1. Pd6Ge2Sb in P-62m: DFT-r2SCAN mean net atomic charge of Pd from Bader analysis -0.23 e, mean net atomic charge of Ge from Bader analysis 0.41 e, mean net atomic charge of Sb from Bader analysis 0.55 e
2. PbY5Te4 in I4/m, No. 87: r2SCAN+rVV10 Pb 6s PDOS per atom integrated over occupied states 1.4, band center ε_6s − EF of occupied Pb states -9.27 eV, Pb 6p PDOS per atom integrated over occupied states 3.3, band center ε_6p − EF of occupied Pb states -2.13 eV, Y 4d PDOS per atom integrated over occupied states 2.1, Te 5s PDOS per atom integrated over occupied states 1.6
3. Sc2CoSi2 in C2/m: DFT-r2SCAN saturation magnetic polarisation Js 0.015 T, spin polarization ratio at the Fermi level -28 %
4. La4AgIn12 in Im-3m: DFT-r2SCAN lanthanum 5d density of states at the Fermi energy per eV per lanthanum atom 0.56, lanthanum 4f density of states at the Fermi energy per eV per lanthanum atom 0.15, silver 4d density of states at the Fermi energy per eV per silver atom 0.072, indium 5s density of states at the Fermi energy per eV per indium atom 0.091, indium 5p density of states at the Fermi energy per eV per indium atom 0.27
5. RuIn4 in Im-3m, No. 229: DFT-r2SCAN g(EF) 0.58 per eV per atom
6. Ag2ZrTeO6 in Fm-3m, No. 225: DFT-r2SCAN shortest Te–O distance 1.91 Å, shortest Zr–O distance 2.07 Å, shortest Ag–O distance 2.82 Å
7. Sm2Ni2In in Cmmm: DFT-r2SCAN samarium 5d density of states at the Fermi energy per eV per samarium atom 0.55, nickel 3d density of states at the Fermi energy per eV per nickel atom 0.41, indium 5s density of states at the Fermi energy per eV per indium atom 0.045, indium 5p density of states at the Fermi energy per eV per indium atom 0.44
8. Cu2CdO4 in I4_1/a, No. 88: r2SCAN + spin-orbit coupling valence-band spin splitting 0.00 meV, spin-splitting parameter α of the valence band 0.00 eV Å, conduction-band spin splitting 0.00 meV, conduction-band spin-splitting coefficient α 0.00 eV Å
9. Zn2InGaO5 in Cm, No. 8: DFT-r2SCAN energy separation ΔE to the next valence band 0.08 eV
10. YScFe4 in F-43m, No. 216: DFT-r2SCAN net magnetic moment μ 1.19 μB/atom
11. Sr2Pd4CuP3 in P-4m2, No. 115: DFT-r2SCAN bulk elastic modulus 108 GPa
12. Ge3F8 in P21/c: DFT-HSE06 calculated smallest direct gap 5.89 eV, calculated fundamental gap including spin–orbit effects 5.87 eV
13. Ca2MnAlS5 in Cmc21: DFT-r2SCAN E_form -1.64 eV per atom
14. CsAc(SeO3)2 in C2/c, No. 15: DFT-r2SCAN Se 4p PDOS per atom integrated over occupied states 2.1, Se 4p-band center vs. VBM (occupied states) -4.52 eV, O 2p PDOS per atom integrated over occupied states 4.8, O 2p-band center vs. VBM (occupied states) -2.22 eV
15. Na3NiRh3S8 in R-3m: DFT-r2SCAN mn* parallel to the (001) plane 0.65 m0, electron effective mass me* along the c direction 0.91 m0
16. YScPt6 in P4/mmm, No. 123: DFT-r2SCAN (remark: metallic, and in good metals electrons carry most of the heat) B/G ratio 2.40, longitudinal elastic wave velocity (vl) 4.35 km/s, shear-wave speed cs 2.25 km/s, Debye-averaged speed of sound 2.52 km/s, Debye temperature θD 295 K, amorphous limit of the lattice thermal conductivity 0.76 W/(m K)